Simulation summary

Task: estimate the LDA result for trigonal Ga<sub>2</sub>AlAs<sub>3</sub> [#156] (cell parameters taken from Ga<sub>2</sub>AlP<sub>3</sub>).
Answer: wavenumber of the lowest-lying optical phonon at the Brillouin zone centre (negative if imaginary) 46.61 1/cm and average ε<sub>∞</sub> 10.87

Task: estimate the PET-OMat-S (machine-learned potential) result for WGeSi [I4mm] (at 12 GPa).
Answer: wavenumber of the lowest-lying optical phonon at the Brillouin zone centre (negative if imaginary) 198.1 1/cm

Task: estimate the r2SCAN result for hexagonal SrAuAs [#194].
Answer: wavenumber of the lowest-lying optical phonon at the Brillouin zone centre (negative if imaginary) 51.88 1/cm

Task: estimate the Stillinger-Weber (force field) result for trigonal HgZnSe<sub>2</sub> [#156].
Answer: wavenumber of the lowest-lying optical phonon at the Brillouin zone centre (negative if imaginary) 56.37 1/cm

Q: What does PBEsol give for Ti3Sn [Pm-3m]?
A: The wavenumber of the lowest-lying optical phonon at the Brillouin zone centre (negative if imaginary) is 162.6 1/cm.

Task: estimate the PET-OMat-S (machine-learned potential) result for a sheet of Sb2S3.
Answer: wavenumber of the lowest-lying optical phonon at the Brillouin zone centre (negative if imaginary) 46.18 1/cm

Task: estimate the Stillinger-Weber (force field) result for trigonal Zn<sub>2</sub>SeTe [#156] (4 GPa).
Answer: wavenumber of the lowest-lying optical phonon at the Brillouin zone centre (negative if imaginary) 76.85 1/cm

Q: What does PBE give for tetragonal TiRuIrAl [#99] (+1% uniaxial deformation along [110])?
A: The wavenumber of the lowest-lying optical phonon at the Brillouin zone centre (negative if imaginary) is 134.4 1/cm.

Q: What does PET-MAD-S 1.6 (machine-learned potential) give for tetragonal YSc<sub>4</sub>N<sub>5</sub> [#87]?
A: The wavenumber of the lowest-lying optical phonon at the Brillouin zone centre (negative if imaginary) is 205.5 1/cm.

Task: estimate the SevenNet-0 (machine-learned potential) result for cubic Laves phase MgCu<sub>2</sub>.
Answer: wavenumber of the lowest-lying optical phonon at the Brillouin zone centre (negative if imaginary) 88.13 1/cm

Task: estimate the SevenNet-l3i5 (machine-learned potential) result for Nd2Ti2O5Se [P4/mmm].
Answer: wavenumber of the lowest-lying optical phonon at the Brillouin zone centre (negative if imaginary) -107.4 1/cm

Q: What does PET-MAD-S 1.6 (machine-learned potential) give for rhombohedral CdZnSeTe [#160] ([1-100] axis strained by +1.5%, remaining dimensions unchanged)?
A: The wavenumber of the lowest-lying optical phonon at the Brillouin zone centre (negative if imaginary) is 39.40 1/cm.

Q: What does SevenNet-l3i5 (machine-learned potential) give for a 2D sheet of Ga4TeSeS2?
A: The wavenumber of the lowest-lying optical phonon at the Brillouin zone centre (negative if imaginary) is 44.09 1/cm.

Task: estimate the PBEsol result for monoclinic NiAs<sub>2</sub> [#15] (+2% uniaxial deformation along [001]).
Answer: wavenumber of the lowest-lying optical phonon at the Brillouin zone centre (negative if imaginary) 34.76 1/cm

Q: What does PBEsol give for matlockite-type BaFI [P4/nmm] (+1.6% uniaxial strain along [100])?
A: The wavenumber of the lowest-lying optical phonon at the Brillouin zone centre (negative if imaginary) is 65.35 1/cm, the average ε<sub>∞</sub> is 3.895 and the n<sub>∞</sub> (orientational average) is 1.974.

Q: What does SevenNet-l3i5 (machine-learned potential) give for ScGaO3 [R32] (on the lattice of ScAlO3)?
A: The wavenumber of the lowest-lying optical phonon at the Brillouin zone centre (negative if imaginary) is 182.0 1/cm.

Task: estimate the PBEsol result for rutile TiO<sub>2</sub> [#136] ((001) biaxial strain, ε = +1.5%) (remark: doubtful).
Answer: wavenumber of the lowest-lying optical phonon at the Brillouin zone centre (negative if imaginary) -58.12 1/cm

Q: What does rigid-ion Morse (force field) give for Mg4GeSiO8 [P3m1]?
A: The wavenumber of the lowest-lying optical phonon at the Brillouin zone centre (negative if imaginary) is 86.52 1/cm.

Task: estimate the PET-OMat-S (machine-learned potential) result for rhombohedral Ge<sub>3</sub>Si [#160].
Answer: wavenumber of the lowest-lying optical phonon at the Brillouin zone centre (negative if imaginary) 66.98 1/cm

Task: estimate the LDA result for orthorhombic CaSrHf<sub>2</sub>O<sub>6</sub> [#38].
Answer: wavenumber of the lowest-lying optical phonon at the Brillouin zone centre (negative if imaginary) -97.76 1/cm

Task: estimate the SevenNet-l3i5 (machine-learned potential) result for monoclinic Pb<sub>2</sub>BiTaS<sub>6</sub> [#12].
Answer: wavenumber of the lowest-lying optical phonon at the Brillouin zone centre (negative if imaginary) -49.18 1/cm

Q: What does r²SCAN+D3(BJ)-ATM give for orthorhombic AlNbO<sub>4</sub> [#60]?
A: The wavenumber of the lowest-lying optical phonon at the Brillouin zone centre (negative if imaginary) is 93.40 1/cm, the average ε<sub>∞</sub> is 5.015 and the n<sub>∞</sub> (orientational average) is 2.239.

Task: estimate the PET-OMat-S (machine-learned potential) result for TaPtNi2Si4 [Pm].
Answer: wavenumber of the lowest-lying optical phonon at the Brillouin zone centre (negative if imaginary) 82.07 1/cm

Task: estimate the PBEsol result for cubic ScIn<sub>3</sub>N<sub>4</sub> [#221] ((001) biaxial strain, ε = -3%).
Answer: wavenumber of the lowest-lying optical phonon at the Brillouin zone centre (negative if imaginary) 78.75 1/cm